Computed values

Q: What does GGA-PBEsol give for monoclinic Cu5CdO6 (#8)?
A: The density is 6.242 g/cc, the nearest-neighbor distance averaged over all atoms is 1.930 Å, the a-axis lattice constant is 10.44 Å, the b is 3.824 Å, the c lattice constant is 7.014 Å and the β angle of the conventional unit cell is 90.10 °.

Task: estimate the SCAN result for orthorhombic TaNb3P4 (#25) (+2.4% biaxial (010) strain at constant perpendicular cell length) (remark: doubtful: the k-mesh, or the interpolation on it, may be too coarse).
Answer: D(E) averaged from about 0.2 eV below to about 0.2 eV above E_F 0.126 states/eV per atom

Task: estimate the GGA-PBEsol result for orthorhombic WMo (#65) ((100) in-plane biaxial strain of +2.4%).
Answer: a-axis lattice constant 3.091 Å, b 4.554 Å, c lattice constant 4.550 Å, density 14.51 g/cc, nearest-neighbor distance averaged over all atoms 2.750 Å and distance from molybdenum to the closest atom in its first coordination shell 2.750 Å

Q: What does GGA-PBEsol give for cubic MgHgIn4S8 (#216) ((110) in-plane biaxial strain of +4.5%)?
A: The electron band mass is 0.07 m₀.

Q: What does GGA-PBEsol give for tetragonal Li2MgI4 (#111)?
A: The hole effective mass m_h* harmonically averaged over directions is 0.783 m₀.

Task: estimate the GGA-PBE result for ZnTe (zinc telluride) (+2.4% biaxial (001) strain at constant perpendicular cell length).
Answer: calculated E_g (direct) 0.805 eV
Experiment gives unstrained ZnTe (zinc blende, F-43m) a band gap of 2.25 eV.

Q: What does PBE+D3(BJ) give for trigonal CuI (cuprous iodide) (#156) ((0001) in-plane biaxial strain of +1%)?
A: The calculated E_g (direct) is 1.604 eV.
In the lab, unstrained CuI (sphalerite, F-43m) shows a band gap of 3.06 eV (298 K).

Task: estimate the PBE+D3(BJ) result for CdI2-type hafnium(IV) sulfide ((0001) in-plane biaxial strain of +1.5%).
Answer: a-axis lattice constant 3.659 Å, c lattice constant 5.711 Å, density 6.084 g/cc, nearest-neighbor distance averaged over all atoms 2.553 Å, distance from sulfur to the closest atom in its first coordination shell 2.553 Å and first-shell S bond distance (max.) 2.553 Å
As measured, unstrained HfS2 (C6, P-3m1) has a = 3.622, c = 5.88 Å. As measured, unstrained HfS2 (hexagonal, P-3m1) has a density of 6.03 g/cm³ (theoretical density).